DFT-r2SCAN gives tetragonal AlCo8 (I4/mmm, #139) a B0 of 197 GPa.

DFT-r2SCAN predicts that hexagonal B24Li4NaTi10 (P6/mmm, #191) has a B0 of 81 GPa.

r2SCAN+rVV10 gives triclinic HfPb6Sn2Te13Y2 (P-1, #2) a B0 of 34 GPa.

DFT-r2SCAN gives La3CdP3Te (R3m) a B0 of 64 GPa.